harmonic transition-state theory on r²SCAN+rVV10//rev-vdW-DF2 predicts that NH3(a) → NH2(a) + H(a) on the Ru(10-15) surface with a preadsorbed oxygen density of 8.9 atoms/nm² (1.35 nm² surface supercell) (remark: the same calculation in rev-vdW-DF2 missed its lab check on clean surfaces' barriers; the barrier may be too high, as the path starts above the reactants' lowest state; the layer rearranges into a higher form than its reference, and a lower one may exist; the search may have missed a lower arrangement of the layer; any barrier to entering the layer is left out) has a log₁₀ of the reaction probability per gas-surface collision at 300 °C, without blocking by the layer of -5.8.
harmonic transition-state theory on RPBE//rev-vdW-DF2 gives the reaction AlH3(N(CH3)3)* → AlH2(N(CH3)3)* + H* on Al/Sc-terminated Al3Sc(111) precovered with 10.3 Sc per nm² (1.16 nm² surface supercell) (remark: the saddle has no imaginary mode on a rigid slab; may be too fast, as any rise to the separated fragments isn't counted) a base-10 logarithm of the reactive sticking coefficient at 300 °C of 0.0.
harmonic transition-state theory on optB88-vdW//rev-vdW-DF2 gives the surface reaction O2(ad) → 2 O(ad) on Rh(111) with coadsorbed acetylacetonate (acac) at 1.3 nm⁻² (1.57 nm² cell, acac: acetylacetonate) (remark: the same calculation in rev-vdW-DF2 missed its lab check on clean surfaces' barriers; any barrier to entering the layer is left out) a log₁₀ of the reaction probability per gas-surface collision at 300 °C, without blocking by the layer of 0.0.
harmonic transition-state theory on rev-vdW-DF2 gives the reaction SiH2I2* → SiH2I* + I* on Si-terminated NbSi2(10-12) (remark: this method missed its lab check on barriers; it probably has a faster way to split) a base-10 logarithm of the reactive sticking coefficient at 300 °C of 0.0.
harmonic transition-state theory on optB88-vdW//rev-vdW-DF2 gives the surface reaction NH3_ads → NH2_ads + H_ads on Mo(110) with 7.1 × 10¹⁴ cm⁻² of preadsorbed CO (1.12 nm² surface supercell) (remark: the same calculation in rev-vdW-DF2 missed its lab check on clean surfaces' barriers; the layer rearranges into a higher form than its reference, and a lower one may exist; any barrier to entering the layer is left out) a log₁₀ of the reaction probability per gas-surface collision at 300 °C, without blocking by the layer of -0.1.
harmonic transition-state theory on optB88-vdW//rev-vdW-DF2 predicts that SiH4(a) → SiH3(a) + H(a) on Si-terminated t-MoSi2(112) predosed to a coverage of 7.3 O atoms/nm² (1.24 nm² surface supercell) (remark: the same calculation in rev-vdW-DF2 missed its lab check on clean surfaces' barriers; the layer has a lower arrangement that the search missed; the surface itself rearranges; counts from the reactant's rearranged layer; may include a further rebuilding of the surface) has a log₁₀ of the reaction probability per gas-surface collision at 300 °C, without blocking by the layer of -5.3.
harmonic transition-state theory on r²SCAN+rVV10//rev-vdW-DF2 gives the splitting of surface-bound RuO4 into adsorbed RuO3 and one oxygen adatom on the aluminum-terminated (100) face of RuAl precovered with 22.3 ruthenium atoms per square nanometer (1.07 nm² surface supercell) (remark: the same calculation in rev-vdW-DF2 missed its lab check on clean surfaces' barriers; the surface itself rearranges; the layer rearranges into a lower form than its reference; the layer is metastable; may be too fast, as any rise to the separated fragments isn't counted) a base-10 logarithm of the reactive sticking coefficient at 300 °C of 0.0.
harmonic transition-state theory on optB88-vdW//rev-vdW-DF2 gives the reaction AlH3(N(CH3)3)* → AlH3* + N(CH3)3* on Al-terminated θ-CuAl2(001) precovered with 2.2 acac per nm² (1.83 nm² cell, acac: acetylacetonate) (remark: the same calculation in rev-vdW-DF2 missed its lab check on clean surfaces' barriers; the layer has a lower arrangement that the search missed; the surface itself rearranges; the layer rearranges into a higher form than its reference, and a lower one may exist; only an estimate, as no saddle converged; may be too fast, as any rise to the separated fragments isn't counted) a log₁₀ of the reaction probability per gas-surface collision at 300 °C, without blocking by the layer of -0.3.
harmonic transition-state theory on r²SCAN+rVV10//rev-vdW-DF2 predicts that SiCl2* dissociation into SiCl* and Cl* on Si-terminated C54 TiSi2(111) with 17.6 Si adatoms per nm² (1.36 nm² surface supercell) (remark: the same calculation in rev-vdW-DF2 missed its lab check on clean surfaces' barriers; the layer has a lower arrangement that the search missed; the surface itself rearranges; the layer rearranges into a lower form than its reference; the search may have missed a lower arrangement of the layer) has a base-10 logarithm of the reactive sticking coefficient at 300 °C of 0.0.
harmonic transition-state theory on RPBE//rev-vdW-DF2 gives the reaction Al(CH3)3* → Al(CH3)2* + CH3* on Al/Ni-terminated NiAl(110) precovered with 4.3 CO per nm² (0.94 nm² cell) (remark: may be too fast, as any rise to the separated fragments isn't counted) a log₁₀ of the reaction probability per gas-surface collision at 300 °C, without blocking by the layer of -11.1.
harmonic transition-state theory on optB88-vdW//rev-vdW-DF2 predicts that the reaction Ir(MeCp)(cod)* → Ir(cod)* + (MeCp)* on Ir(111) precovered with 0.6 (MeCp) per nm² (1.61 nm² cell, cod: 1,5-cyclooctadiene) (remark: the same calculation in rev-vdW-DF2 missed its lab check on clean surfaces' barriers; any barrier to entering the layer is left out; the saddle is mainly another motion than the bond's breaking; may be too fast, as any rise to the separated fragments isn't counted) has a log₁₀ of the reaction probability per gas-surface collision at 300 °C, without blocking by the layer of -1.8.
harmonic transition-state theory on RPBE//rev-vdW-DF2 gives C2H2* → 2 CH* on Si/Ti-terminated Ti5Si3(0001) (remark: the saddle has no imaginary mode on a rigid slab; its magnetic state may differ from rev-vdW-DF2's; the program warned about an electronic state; the barrier may be too low, as DFT didn't follow the whole path) a base-10 logarithm of the reactive sticking coefficient at 300 °C of 0.0.
harmonic transition-state theory on r²SCAN+rVV10//rev-vdW-DF2 gives AlHI2(ads) → AlHI(ads) + I(ads) on IrAl(110) with mixed Al/Ir termination (remark: the same calculation in rev-vdW-DF2 missed its lab check on barriers; the barrier may be too low, as DFT didn't follow the whole path) a base-10 logarithm of the reactive sticking coefficient at 300 °C of 0.0.
harmonic transition-state theory on RPBE//rev-vdW-DF2 predicts that the reaction CoCp(CO)2* → Co(cyclo[CCHCHCHCH])(CO)2* + H* on Si-terminated CoSi2(111) precovered with 16.1 Si per nm² (1.49 nm² surface supercell) (remark: the barrier may be too high, as the path starts above the reactants' lowest state; the barrier may be too low, as DFT didn't follow the whole path; may be too fast, as any rise to the separated fragments isn't counted) has a base-10 logarithm of the reactive sticking coefficient at 300 °C of -15.3.